Simulation summary

CsInO₂ (P6₃/mmc) / GGA-PBEsol / electron band mass: 0.28 mₑ
W₂Mo₂Te₅SSe₂ (Cm) / rVV10 (remark: doubtful) / electron band mass: 0.56 mₑ
Li₆SbAsO₈ (P2) / GGA-PBEsol / electron band mass: 0.60 mₑ
WMoS4 (Pmma) / GFN1-xTB (tight binding) (remark: doubtful: it relaxed to a cell whose proportions differ from the given one's by over 8%) / electron band mass: 0.76 mₑ
GeSiN₂O (Cm), +2% strain applied along the [010] axis / GGA-PBE / electron band mass: 0.45 mₑ
YSc₂InN₄ (R3m) / GGA-PBEsol / electron band mass: 0.40 mₑ
In₃GaSe₃S (P3m1), +0.75% isotropic strain within the (0001) plane / PBE+D3(BJ) / electron band mass: 0.08 mₑ
ordered Sn₀.₆₂₅Ge₀.₃₇₅O (Cm), 1.5 GPa / r2SCAN+rVV10 / electron band mass: 0.36 mₑ
ordered Zr₀.₂₅Ti₀.₇₅O₂ (Cm), 5 GPa / GGA-PBEsol (remark: doubtful) / electron band mass: 2.06 mₑ
HfSn₃S₈, 2D sheet / DFT-LDA / electron band mass: 0.33 mₑ
ordered GaSe₀.₂₅S₀.₇₅ (P3m1), +0.75% isotropic strain within the (0001) plane / GGA-PBE / electron band mass: 0.17 mₑ
MgCdZnO₃ (P3m1), -1% isotropic strain within the (11-20) plane / GGA-PBEsol / electron band mass: 0.20 mₑ
Mg₂ZnO₃ (P-3m1), ε = +1.6% along [0001], all other strain components zero / r2SCAN+D4 / electron band mass: 0.33 mₑ
InAlO₃ (R3c) / GGA-PBE / electron band mass: 0.27 mₑ
Mg₂CdHgTe₄ (Cm), +2% isotropic strain within the (010) plane / GLLB-SC / electron band mass: 0.14 mₑ
ZrSi₂O₆ (C222), +2.4% isotropic strain within the (001) plane / GGA-PBEsol / electron band mass: 0.66 mₑ